Simulation summary

We ran SevenNet-l3i5 (machine-learned potential) on HfZrGeSiO8 (I-4) and found that its C44 is 67.64 GPa, its largest normal-mode wavenumber at the simulation cell's Brillouin-zone center is 808.0 cm^-1, its ΔE_mix vs. I4̄ Hf₂GeSiO₈ and I4̄ Zr₂GeSiO₈ is 0.163 meV atom⁻¹, its isotropic Poisson ratio (VRH) is 0.328, its polycrystalline longitudinal elastic wave velocity vl is 7.061 km s⁻¹ and its shear sound speed (polycrystalline) is 3.571 km s⁻¹. We ran DFT (PBEsol) on a C49 ZrSi₂(001) slab (9.1 Å thick film) and found that its electron work function is 4.39 eV. In experiments on ZrSi2 (Cmcm), the work function is 3.95 eV. We ran r2SCAN meta-GGA on the (111) surface of L12 PtNi3 (Pm-3m) (8.4 Å film) and found that its DOS within ~0.2 eV of EF is 0.946 states/eV per atom, its spin polarization ratio near the Fermi energy is -74.71 % and its maximum local spin moment is 0.970 μ_B. We ran DFT (PBEsol) on Hf₂CO (R3̄m, #166) and found that its enthalpy of formation is -1.82 eV atom⁻¹.